crystal	space group	case	theory	remark	result	measured
tetragonal magnesium copper germanide MgCuGe	No. 129	-	r²SCAN	-	volume 16.3 Å³ per atom	-
BaIn	Pm-3m	wavelength: 633, thickness: 10	PBE	-	least plasma energy over polarisations 4.23 eV; reflectance at 633 nm 73 %; plasmonic quality −ε1/ε2 at 633 nm 1.12; lightness L* 87; redness a* -4; yellowness b* 14	-
monoclinic Cl3 H2 Li1	No. 15	-	time-dependent LDA	-	main peak of electron energy loss by TDDFT 20.8 eV	-
tetragonal TcSn2 intermetallic	No. 87	-	isotropic Eliashberg theory in PBEsol	-	superconducting temperature by isotropic Eliashberg theory 0.0 K	-
orthorhombic Cl1 Ga1 Te1	No. 58	-	HSE06	-	calculated least direct gap 2.99 eV	-
hexagonal cesium lutetium sulfide CsLuS2	No. 194	-	r2SCAN+rVV10	-	magnetic moment 0.00 μB per atom	-
alpha-aluminium trifluoride	No. 167	-	r²SCAN	-	density 3.25 g/cm³; energy above competing phases -3834 meV/atom; cohesive energy 5.43 eV/atom	density 3.197 g/cm³ (293 K), cohesive energy 5.35 eV per atom (heats of formation)
trigonal C1 Cl4 Ti4	No. 164	-	optB86b-vdW	-	volume 16.9 Å³ per atom	-
Ba2CdP2	Cmc21	-	r2SCAN+rVV10	-	volume 30.2 Å³ per atom	-
rhombohedral magnesium titanium chloride MgTiCl6	No. 148	-	r2SCAN+rVV10 with independent particles and G0W0's gap, where absorption reaches 1 per μm	by direct transitions alone, 0.10 eV above the indirect gap	photon energy at which absorption reaches 1 per μm 3.88 eV	-
tetragonal Ra3Mg2Hg intermetallic	No. 123	-	PBEsol	-	formation energy -0.15 eV per atom	-
LiIr(SO4)2	C2/m	-	PBEsol, of the electrons alone, at long wavelengths	-	refractive index 1.877; birefringence 0.217	-